DFT results

Q: What does Boltzmann equation in r2SCAN+rVV10 give for monoclinic Gd2CaTe4 [C2/m] (temperature: 300)?
A: The mean width of the phonons, as a share of their frequency, at 300 K by the Boltzmann equation in r2SCAN is 1.22 % and the share of the lattice thermal conductivity that is tunnelling between modes at 300 K by the Boltzmann equation in r2SCAN is 2.50 %.

Task: estimate the PBEsol result for Cu3TiTe4 [P-43m].
Answer: formation energy -0.29 eV per atom

Task: estimate the r²SCAN result for orthorhombic Ni6WV [Pmm2].
Answer: volume 11.2 Å³ per atom

Q: What does anisotropic Eliashberg theory in r2SCAN give for tetragonal Cd2Hg [I4/mmm]?
A: The superconducting temperature by anisotropic Eliashberg theory in r2SCAN is 1.8 K.